First-principles data

[rVV10] Zr₂SSeTe₂ in P3m1, no. 156, at 1.5 GPa: density of states within about 0.2 eV of the Fermi energy = 0.255 states/eV per atom
[GGA-PBEsol] ZnZrNi₂ in P4/mmm, no. 123, on the lattice of MgZrNi2: density of states within about 0.2 eV of the Fermi energy = 0.769 states/eV per atom, avg. Fermi velocity vF = 3.392 10⁵ m/s, free-carrier plasma energy averaged over all directions = 4.700 eV, ħω_p,ab = 4.792 eV, ωp ∥ c = 4.513 eV, direction-averaged ρλ = 9.600 10⁻¹⁶ Ω m²
[TM] TaNbWMo in F-43m: density of states within about 0.2 eV of the Fermi energy = 0.663 states/eV per atom, avg. Fermi velocity vF = 7.122 10⁵ m/s
[WC] ZrTaZn₄ in F-43m, no. 216: density of states within about 0.2 eV of the Fermi energy = 1.036 states/eV per atom
[GGA-PBEsol] CoNi5 in P-62m, on the lattice of CoPd5: density of states within about 0.2 eV of the Fermi energy = 2.064 states/eV per atom, degree of spin polarisation around EF = -81.12 %, highest spin moment of any atom = 2.047 Bohr magnetons
[HSE06 hybrid DFT] SrCuSn₃ in I4mm, no. 107: density of states within about 0.2 eV of the Fermi energy = 0.261 states/eV per atom
[OFR2] MgSc2Ag in Fm-3m, on the lattice of MgY2Ag: density of states within about 0.2 eV of the Fermi energy = 1.079 states/eV per atom, avg. Fermi velocity vF = 3.277 10⁵ m/s
[SCAN] Hf3NbC2N2 in P4mm: density of states within about 0.2 eV of the Fermi energy = 0.243 states/eV per atom
[AM05] Zn₂Al₇ in P-31m, no. 162 (remark: doubtful): density of states within about 0.2 eV of the Fermi energy = 0.356 states/eV per atom
[optB88-vdW] LaYAuGe in Amm2, no. 38: density of states within about 0.2 eV of the Fermi energy = 0.717 states/eV per atom, avg. Fermi velocity vF = 2.742 10⁵ m/s
[r2SCAN meta-GGA] HfZrCo₂Zn in Imm2, no. 44: density of states within about 0.2 eV of the Fermi energy = 0.841 states/eV per atom
[HSE12s] Mg2Sc2Au3Zn in P-4m2: density of states within about 0.2 eV of the Fermi energy = 0.435 states/eV per atom
[LDA (VWN)] SrMg₂InGe in I4mm, no. 107: density of states within about 0.2 eV of the Fermi energy = 0.281 states/eV per atom
[MS-PBEl] Ru4GeSi in P4/mmm: density of states within about 0.2 eV of the Fermi energy = 1.278 states/eV per atom
[HSE06 hybrid DFT] ScAgZnAl in F-43m, on the lattice of ScCuZnAl: density of states within about 0.2 eV of the Fermi energy = 0.237 states/eV per atom, avg. Fermi velocity vF = 9.839 10⁵ m/s
[r²SCAN-L] Cd₆Si₂N in Fm-3m, no. 225: density of states within about 0.2 eV of the Fermi energy = 0.370 states/eV per atom
[vdW-DF3-opt2] SrLaCu₂As₂ in P-3m1, no. 164: density of states within about 0.2 eV of the Fermi energy = 0.341 states/eV per atom
[MS-B86bl] Mg₄Ag₃Ga in P4/mmm, no. 123: density of states within about 0.2 eV of the Fermi energy = 0.269 states/eV per atom
[rVV10] V₄AuSnC₂ in P-6m2, no. 187: density of states within about 0.2 eV of the Fermi energy = 0.736 states/eV per atom
[GGA-PBEsol] CaCoMnGe₂ in I-4m2, no. 119, +1% biaxial strain in the (001) plane: density of states within about 0.2 eV of the Fermi energy = 0.535 states/eV per atom, degree of spin polarisation around EF = -23.07 %, highest spin moment of any atom = 2.401 Bohr magnetons, total energy per atom referenced to zero strain = 1.437 meV per atom, average in-plane stress (σxx + σyy)/2 (tensile > 0) = 1.364 GPa
[BEEF-vdW] Zr2Hf2CoIrSi4 in C222: density of states within about 0.2 eV of the Fermi energy = 0.649 states/eV per atom, degree of spin polarisation around EF = -4.68 %, highest spin moment of any atom = 1.011 Bohr magnetons
[optPBE-vdW] MgPtCuPb in F-43m: density of states within about 0.2 eV of the Fermi energy = 0.266 states/eV per atom, avg. Fermi velocity vF = 8.050 10⁵ m/s, single-crystal elastic constant C11 = 79.45 GPa, single-crystal elastic constant C12 = 82.37 GPa, single-crystal elastic constant C44 = 20.45 GPa
[HSE03] LaZnSi in I41md: density of states within about 0.2 eV of the Fermi energy = 0.582 states/eV per atom
[rSCAN] TaNbCN in P-3m1, no. 164, on the lattice of TaMoCN: density of states within about 0.2 eV of the Fermi energy = 0.473 states/eV per atom
[r2SCAN meta-GGA] HfFeIrIn in F-43m, no. 216, +2.4% biaxial strain in the (110) plane, other dimensions held: density of states within about 0.2 eV of the Fermi energy = 0.201 states/eV per atom, avg. Fermi velocity vF = 1.952 10⁵ m/s, total energy per atom referenced to zero strain = 25.32 meV per atom, average in-plane stress (σxx + σyy)/2 (tensile > 0) = 9.946 GPa
[HSE12s] Zr₃Cu₂ in I4/mmm, no. 139: density of states within about 0.2 eV of the Fermi energy = 0.700 states/eV per atom
[r2SCAN meta-GGA] SrMgAgZn in R3m, no. 160: density of states within about 0.2 eV of the Fermi energy = 0.529 states/eV per atom, avg. Fermi velocity vF = 6.590 10⁵ m/s, free-carrier plasma energy averaged over all directions = 5.535 eV, ħω_p,ab = 6.059 eV, ωp ∥ c = 4.300 eV, direction-averaged ρλ = 13.46 10⁻¹⁶ Ω m²
[r2SCAN meta-GGA] L12 FePd₃, +4.5% biaxial strain in the (110) plane, other dimensions held: density of states within about 0.2 eV of the Fermi energy = 0.611 states/eV per atom, avg. Fermi velocity vF = 3.818 10⁵ m/s, degree of spin polarisation around EF = -47.03 %, highest spin moment of any atom = 3.651 Bohr magnetons, total energy per atom referenced to zero strain = 67.21 meV per atom, average in-plane stress (σxx + σyy)/2 (tensile > 0) = 14.67 GPa; vs experiment: unstrained FePd3 (Cu3Au type, Pm-3m): ordered moment 2.73 μB (for Fe, 300 K, neutron diffraction and magnetization)
[DFT-LDA] RuSeF in P3m1, on the lattice of RuSF: density of states within about 0.2 eV of the Fermi energy = 0.952 states/eV per atom, avg. Fermi velocity vF = 1.274 10⁵ m/s, degree of spin polarisation around EF = -85.68 %, highest spin moment of any atom = 0.734 Bohr magnetons
[r2SCAN meta-GGA] Li₅Ag₃ in Cmmm, no. 65: density of states within about 0.2 eV of the Fermi energy = 0.325 states/eV per atom
[DFT-LDA] Nb₃AlC in Pm-3m, no. 221: density of states within about 0.2 eV of the Fermi energy = 1.270 states/eV per atom
[HSE06 hybrid DFT] NiPd₅ in Cmmm, no. 65: density of states within about 0.2 eV of the Fermi energy = 0.393 states/eV per atom, degree of spin polarisation around EF = -50.62 %, highest spin moment of any atom = 1.474 Bohr magnetons